Simulation summary

zinc telluride (ZnTe), interstitial Mo by hybrid DFT (HSE06) → distance from the Mo atom to its nearest neighbour, Zn (charge +3) 2.87 Å, distance from the Mo atom to its nearest neighbour, Zn (charge +2) 2.72 Å, distance from the Mo atom to its nearest neighbour, Zn (charge +1) 2.68 Å, distance from the Mo atom to its nearest neighbour, Zn (charge 0) 2.67 Å